Simulation summary

Compound & Case & Functional & Remark & Result \\
\hline
gas-phase protolysis MoO2(acac)2 + (CH3)3CNH2 → MoO2((CH3)3CNH)(acac) + Hacac & Hacac: acetylacetone (enol), acac: acetylacetonate & transition-state theory with Eckart tunneling on PBE0-D3(BJ)//ωB97X-D3(BJ) & the same calculation in ωB97M-V missed its lab check on rates & log₁₀[k$_∞$(100 °C)/(cm³ molec⁻¹ s⁻¹)] -18.1; log₁₀[k$_∞$(200 °C)/(cm³ molec⁻¹ s⁻¹)] -17.8; log₁₀[k$_∞$(300 °C)/(cm³ molec⁻¹ s⁻¹)] -17.5; log₁₀[k$_∞$(400 °C)/(cm³ molec⁻¹ s⁻¹)] -17.3 \\
gas-phase dissociative electron attachment e⁻ + Mg(SiMe3)Cl → MgCl⁻ + SiMe3 & - & CCSD(T)//ωB97X-D3(BJ) & not checked against measurements & thermodynamic threshold energy at 0 K 0.90 eV \\
orthorhombic Hf$_{0.5}$Zr$_{0.5}$O$_2$(100)/amorphous SiO$_2$ stack & Si atom (bonded to 3 O at 1.63 to 1.65 Å and 1 Si at 2.39 Å; 1.4 Å from the defect's centre; 4.1 Å into the amorphous SiO2 from the interface) at an O vacancy (charge 0; 3.0 Å into the amorphous SiO2 from the interface) in a stack & r²SCAN ΔSCF on HSE06 geometries & atoms' shifts narrowly missed their lab check; one small model of the interface; the alloy is an ordered stand-in; the frozen core made Si's shifts 12% too large in test molecules & Si 2p binding energy shift relative to the average inside the defect-free amorphous SiO$_2$ -0.80 eV \\
MeCpRh(CHD)/O$_2$/H$_2$ thermal ALD of Rh on Rh(111) & doses: 10 Pa for 2 s then 100 Pa for 10 s then 100 Pa for 10 s, with 5 s purges, chd: 1,3-cyclohexadiene & a mean-field microkinetic model on optB88-vdW//rev-vdW-DF2 (worse than guessing on published processes) & this model missed its lab check; the model has no sink for the precursor's carbon, so any that stays limits growth; no sign that the precursor is stable & atomic layer deposition window, upper temperature (scanned 50–400 °C) 400 °C \\
amorphous In-Ga-Zn-O (In:Ga:Zn = 1:3:2) & Ga atom (with a share of the trapped electrons; neighbours O at 1.85, 1.90 and 1.92 Å; nearest metal Ga at 2.44 Å; 1.75 Å from the defect) at an O vacancy (charge 0; the missing O was bonded to 1 In and 2 Ga; nearest metals Ga at 1.6 Å, Ga at 1.8 Å, In at 2.5 Å, Ga at 3.0 Å and Zn at 3.2 Å) & r²SCAN ΔSCF & not checked against measurements; a learned potential made the glass & XPS chemical shift ΔE$_b$ of the Ga 2p level relative to its mean in the defect-free film -0.49 eV \\
hydroxylated α-Al$_2$O$_3$(0001) surface bearing 15.3 bridging OH per nm² & reaction O-H* + Nb(OEt)5 → O-Nb(OEt)4* + EtOH (first ligand exchange), slab area 1.37 nm² per cell & r²SCAN+rVV10 & - & d_Nb–O (newly formed bond, final state) 1.86 Å \\
Be on Ta's site in amorphous Cu50Ta50 & mean over sites & DFT-r2SCAN & this method missed its lab check; a learned potential made the glass; only 2 sites gave a value; sites were chosen for an easy hop of the host's atom & Q − Q$_{self}$ for the vacancy hop, with Ta as the self-diffusing atom (barrier difference less binding) 0.29 eV \\
a-In-Zn-O (In:Zn = 5:1) containing an O_i defect & where the defect of charge 0 is a peroxide species, first O coordinated to Zn at 1.95 Å and In at 2.36 Å, second to Zn at 2.12 Å and In at 2.15 Å, E$_F$ at the bottom of the conduction band, with respect to 1/2 O$_2$ & HSE06 (relaxed in HSE06) & a learned potential made the glass; not checked against measurements, and a related check on crystals missed; one site in one model; includes a lasting rearrangement of the glass & E$_f$ (q = -1) 0.54 eV; E$_f$ (q = -2) -0.45 eV \\
wurtzite GaN & calcium–calcium complex (Ca$_{\mathrm{Ga}}$–Ca$_{\mathrm{Ga}}$), charge -1, spin 1/2, about Cs symmetry, nucleus: Ca with 4 N at 2.20 to 2.24 Å, part of the defect, 2.24 Å from the atom with the most spin & DFT-HSE06 & the isotropic part lacks core polarization & ⁴³Ca Fermi-contact hyperfine constant -17.6 MHz; anisotropic ⁴³Ca hyperfine constant b (A∥ = a + 2b) -5.85 MHz \\
reaction Ir(EtCp)(chd)* + O* → Ir(chd)* + cyclo[C(CH2CH3)(O)CHCHCHCH]* on Ir(100) & chd: 1,3-cyclohexadiene & harmonic transition-state theory on rev-vdW-DF2 & this method missed its lab check on barriers; DFT didn't follow the whole path & 300 °C reverse rate constant per site at unit coverages, log10(k/s⁻¹) -19.2 \\
OH/H-terminated Ge(100)-(2×1), one of each per dimer, with all OH groups on the same side of the dimer row & reaction O-H* + Si2Cl6 → O-Si(SiCl3)Cl2* + HCl (first ligand exchange; SiCl3 = trichlorosilyl), periodic surface cell, 1.28 nm² & rev-vdW-DF2//r²SCAN+rVV10 & not checked against measurements & adsorption energy of the reactant before it reacts (negative values mean binding) -0.75 eV; E$_{rxn}$ (separated products vs. separated reactants) -0.60 eV; reaction energy from separated reactants to adsorbed products, before desorption -0.90 eV; desorption energy of the gaseous product 0.30 eV \\
transition state of the gas-phase protolysis Ru(CH3)Cp(CO)2 + CH3OH → Ru(CH3O)Cp(CO)2 + CH4 & elementary reaction 1 of 2 in the spin-singlet route & ωB97X-D3(BJ) & - & magnitude of the imaginary wavenumber 1288 cm-1; C–O bond length (additional bond between the reactants) 1.59 Å; Mayer bond order (MBO) of the additional C–O bond linking the reactants 0.54; Hirshfeld charge of the first reactant fragment -0.13 e \\